Computed values

At the r²SCAN level, monoclinic RbCr₄TiSe₈ in C2/m shows a calculated insulating-spin bandgap of 1.16 eV.

According to r²SCAN, rhombohedral ZrH₂S in R3m has an electron effective mass m_n* (density of states) of 2.9 m₀, a N_c at 300 K of 1.2e+20 per cm³, an energy offset of the second conduction band from the first of 0.00 eV, a hole mass of 0.23 m₀, a hole density-of-states effective mass of 0.45 m₀ and a N_v at 300 K of 7.5e+18 per cm³.

At the r²SCAN level, rhombohedral ScZrZn₁₇ in R3m shows a real permittivity ε′ at 633 nm of 4.1 and an ε_2 at 633 nm of 29.

According to r2SCAN+rVV10, TlOsH2Br8 in C2/m has a H 1s-band center vs. VBM (occupied states) of -5.55 eV, a Br 4p electron count per atom (filled states) of 5.2 and a Br 4p-band center vs. VBM (occupied states) of -2.25 eV.

According to r2SCAN+rVV10, trigonal CsKNaAs in P3̄m1 has a zz component of the As electric-field-gradient tensor in its principal axis system of 0.31 ×10²¹ V/m², an EFG asymmetry parameter η at the As site of 0.00, an abs(C_Q) for As of 2.35 MHz and a highest NQR transition frequency for As of 1.17 MHz.

According to r²SCAN, tetragonal CoPd₄Pt₅ in P4/mmm has a real permittivity ε′ at 633 nm of -21 and an ε_2 at 633 nm of 21.

At the r2SCAN+rVV10 level, C9H8INO2S in P-1 shows a C 2p electron count per atom (filled states) of 2.7, a C 2p-band center vs. VBM (occupied states) of -4.80 eV, a H 1s electron count per atom (filled states) of 0.7, a H 1s-band center vs. VBM (occupied states) of -4.73 eV, an O 2p electron count per atom (filled states) of 4.5 and an O 2p-band center vs. VBM (occupied states) of -3.84 eV.

At the r2SCAN+rVV10 level, tetragonal La₅GaTe₄ in I4/m shows a lightness (L*) of 60, a CIE 1976 a* coordinate of 4, a CIELAB b* of 11 and a metric chroma C*_ab of 12.

According to r²SCAN, cubic Co₃MnSe₄ in P4̄3m has an electron effective mass of 1.40 m₀.

At the r²SCAN level, Nb2Ge in I4/mmm (remark: metallic, and in good metals electrons carry most of the heat) shows a B/G ratio of 3.33, a P-wave velocity V_P of 5.51 km/s, a transverse wave speed c_T of 2.55 km/s, a mean sound velocity v_m of 2.87 km/s, a Debye temperature of 331 K and a minimum phonon thermal conductivity of 0.88 W/m-K.

According to r²SCAN, tetragonal VAgSb in P4/nmm has a nearest-neighbour spacing d(V–V) of 2.61 Å, a minimum vanadium–antimony bond distance d_min of 2.81 Å and a minimum silver–antimony bond distance d_min of 2.82 Å.

According to r²SCAN, tetragonal V₂MoGe in P4₂/mmc has a ΔH_f of -0.35 eV atom⁻¹.

At the r²SCAN level, rhombohedral SrNi₄P₂ in R3̄m shows a Bader volume averaged over Sr sites of 18.3 Å³, a Bader volume averaged over Ni sites of 11.7 Å³ and a Bader volume averaged over P sites of 17.8 Å³.

At the r²SCAN level, CsDyMo2O8 in P2/c shows an electron effective mass perpendicular to the ab plane of 2.2 m₀, an electron effective mass m_e* along the b direction of 2.3 m₀ and a m_e* along a of 21 m₀.

At the r²SCAN level, orthorhombic TlSiF₅ in Imm2 shows a ⟨q_Bader⟩(Tl) of 0.94 e, a ⟨q_Bader⟩(Si) of 3.40 e and a ⟨q_Bader⟩(F) of -0.87 e.

At the r2SCAN+rVV10 level, orthorhombic Fr₃InBi₂ in Ibam shows a zz component of the In electric-field-gradient tensor in its principal axis system of 0.32 ×10²¹ V/m², an EFG asymmetry parameter η at the In site of 0.78, an abs(C_Q) for In of 5.90 MHz, a highest NQR transition frequency for In of 0.933 MHz, a zz component of the Bi electric-field-gradient tensor in its principal axis system of -59.0 ×10²¹ V/m² and an EFG asymmetry parameter η at the Bi site of 0.18.